{"compound": "single Ne atom on a freestanding h-BN monolayer with one B vacancy", "method": "HSE06-D3(BJ) on r2SCAN+rVV10 geometries", "remark": "r2SCAN+rVV10 missed its lab check on the few such cases measured; partly strain, at r2SCAN+rVV10's lattice constant", "energy of the penetration transition state with respect to the free gas [eV]": 3.09, "activation energy for permeation from the physisorbed state [eV]": 3.12}
{"compound": "one H2S molecule on free-standing monolayer h-BN with a triangular nine-atom hole (six B and three N) whose 9 rim atoms each carry one H", "method": "r2SCAN+rVV10", "remark": "r2SCAN+rVV10 missed its lab check on the few such cases measured; only a gas that has settled in a well meets a barrier", "energy of the penetration transition state with respect to the free gas [eV]": -0.008}
{"compound": "one CH4 molecule on free-standing graphene with a six-atom hole (one ring) whose 6 rim atoms are replaced by N", "method": "r2SCAN+rVV10", "remark": "r2SCAN+rVV10 missed its lab check on the few such cases measured; one such state, which may not be the lowest", "energy relative to the free gas (dissociated and chemisorbed) [eV]": -0.68}
{"compound": "one Ar atom on free-standing graphene with a ten-atom hole (two fused rings) whose 8 rim atoms each carry one H", "method": "r2SCAN+rVV10", "remark": "r2SCAN+rVV10 missed its lab check on the few such cases measured", "energy of the penetration transition state with respect to the free gas [eV]": 0.273, "E_ads (physisorption, negative = bound) [eV]": -0.121, "activation energy for permeation from the physisorbed state [eV]": 0.39}
{"compound": "one Kr atom on free-standing graphene with a six-atom hole (one ring)", "method": "RPBE-D3(0) on r2SCAN+rVV10 geometries", "remark": "r2SCAN+rVV10 missed its lab check on the few such cases measured; partly strain, at r2SCAN+rVV10's lattice constant", "energy of the penetration transition state with respect to the free gas [eV]": 0.68, "activation energy for permeation from the physisorbed state [eV]": 0.79}
{"compound": "one H2 molecule on free-standing monolayer 1H-MoS2 with two S vacancies, one in each face and as close as they can be", "method": "HSE06-D3(BJ) on r2SCAN+rVV10 geometries", "remark": "r2SCAN+rVV10 missed its lab check on the few such cases measured; the gas bonds to the opening on its way, and may stay there; the molecule splits and forms again on the way; the molecule can also react with the sheet; partly strain, at r2SCAN+rVV10's lattice constant", "energy of the penetration transition state with respect to the free gas [eV]": 0.75, "activation energy for permeation from the physisorbed state [eV]": 0.85}
{"compound": "individual Ne atom on a defect-free, free-standing trigonal prismatic (1H) WSe2 monolayer", "method": "rev-vdW-DF2 on r2SCAN+rVV10 geometries", "remark": "r2SCAN+rVV10 missed its lab check on the few such cases measured; partly strain, at r2SCAN+rVV10's lattice constant", "energy of the penetration transition state with respect to the free gas [eV]": 7.48, "activation energy for permeation from the physisorbed state [eV]": 7.53, "overall permeation barrier measured from the well inside the opening [eV]": 0.23}
{"compound": "one Ar atom on free-standing pristine monolayer InSe", "method": "RPBE-D3(0) on r2SCAN+rVV10 geometries", "remark": "r2SCAN+rVV10 missed its lab check on the few such cases measured; partly strain, at r2SCAN+rVV10's lattice constant", "energy of the penetration transition state with respect to the free gas [eV]": 5.30, "activation energy for permeation from the physisorbed state [eV]": 5.37, "overall permeation barrier measured from the well inside the opening [eV]": 2.71}
{"compound": "one Ne atom on free-standing graphene with a divacancy whose 4 rim atoms are replaced by O", "method": "HSE06-D3(BJ) on r2SCAN+rVV10 geometries", "remark": "r2SCAN+rVV10 missed its lab check on the few such cases measured; partly strain, at r2SCAN+rVV10's lattice constant", "energy of the penetration transition state with respect to the free gas [eV]": 2.75, "activation energy for permeation from the physisorbed state [eV]": 2.79}
{"compound": "single He atom on a freestanding h-BN monolayer with one B vacancy", "method": "r2SCAN+rVV10", "remark": "r2SCAN+rVV10 missed its lab check on the few such cases measured", "energy of the penetration transition state with respect to the free gas [eV]": 1.82, "E_ads (physisorption, negative = bound) [eV]": -0.014, "activation energy for permeation from the physisorbed state [eV]": 1.83}
{"compound": "one Xe atom on free-standing monolayer h-BN with a six-atom hole (one ring) whose 6 rim atoms each carry one H", "method": "r2SCAN+rVV10", "remark": "r2SCAN+rVV10 missed its lab check on the few such cases measured", "energy of the penetration transition state with respect to the free gas [eV]": 2.87, "E_ads (physisorption, negative = bound) [eV]": -0.170, "activation energy for permeation from the physisorbed state [eV]": 3.04}
{"compound": "one He atom on free-standing graphene with a six-atom hole (one ring) whose 6 rim atoms each carry one H", "method": "RPBE-D3(0) on r2SCAN+rVV10 geometries", "remark": "r2SCAN+rVV10 missed its lab check on the few such cases measured; partly strain, at r2SCAN+rVV10's lattice constant", "energy of the penetration transition state with respect to the free gas [eV]": 0.38, "activation energy for permeation from the physisorbed state [eV]": 0.42}
{"compound": "one H2S molecule on free-standing pristine hexagonal bilayer SiO2", "method": "HSE06-D3(BJ) on r2SCAN+rVV10 geometries", "remark": "r2SCAN+rVV10 missed its lab check on the few such cases measured; partly strain, at r2SCAN+rVV10's lattice constant", "energy of the penetration transition state with respect to the free gas [eV]": 2.02, "activation energy for permeation from the physisorbed state [eV]": 2.23, "overall permeation barrier measured from the well inside the opening [eV]": 1.64}
{"compound": "one HF molecule on free-standing monolayer 1H-WS2 with two S vacancies, one in each face and as close as they can be", "method": "RPBE-D3(0) on r2SCAN+rVV10 geometries", "remark": "r2SCAN+rVV10 missed its lab check on the few such cases measured; one such state, which may not be the lowest", "energy relative to the free gas (dissociated and chemisorbed) [eV]": -0.31}
{"compound": "one Ar atom on free-standing monolayer 1H-MoS2 with one Mo vacancy", "method": "RPBE-D3(0) on r2SCAN+rVV10 geometries", "remark": "r2SCAN+rVV10 missed its lab check on the few such cases measured; partly strain, at r2SCAN+rVV10's lattice constant", "energy of the penetration transition state with respect to the free gas [eV]": 4.47}
{"compound": "one Kr atom on free-standing monolayer h-BN with a ten-atom hole (two fused rings) whose 8 rim atoms each carry one H", "system": "the relaxed defect's two sides differ, and one is called the upper", "method": "rev-vdW-DF2 on r2SCAN+rVV10 geometries", "remark": "r2SCAN+rVV10 missed its lab check on the few such cases measured; partly strain, at r2SCAN+rVV10's lattice constant", "energy of the penetration transition state with respect to the free gas [eV]": 0.28, "barrier to pass through the sheet from its physisorption well on the upper side [eV]": 0.40}
{"compound": "isolated Ar atom on a suspended pristine bilayer of hexagonal SiO2", "method": "rev-vdW-DF2 on r2SCAN+rVV10 geometries", "remark": "r2SCAN+rVV10 missed its lab check on the few such cases measured; partly strain, at r2SCAN+rVV10's lattice constant", "energy of the penetration transition state with respect to the free gas [eV]": 1.16, "activation energy for permeation from the physisorbed state [eV]": 1.26, "overall permeation barrier measured from the well inside the opening [eV]": 1.06}
{"compound": "one Xe atom on free-standing graphene with a ten-atom hole (two fused rings) whose 8 rim atoms each carry one H", "method": "r2SCAN+rVV10", "remark": "r2SCAN+rVV10 missed its lab check on the few such cases measured", "energy of the penetration transition state with respect to the free gas [eV]": 0.73, "E_ads (physisorption, negative = bound) [eV]": -0.185, "activation energy for permeation from the physisorbed state [eV]": 0.91}
{"compound": "one Xe atom on free-standing pristine hexagonal bilayer SiO2", "method": "RPBE-D3(0) on r2SCAN+rVV10 geometries", "remark": "r2SCAN+rVV10 missed its lab check on the few such cases measured; partly strain, at r2SCAN+rVV10's lattice constant", "energy of the penetration transition state with respect to the free gas [eV]": 3.56, "activation energy for permeation from the physisorbed state [eV]": 3.72, "overall permeation barrier measured from the well inside the opening [eV]": 2.31}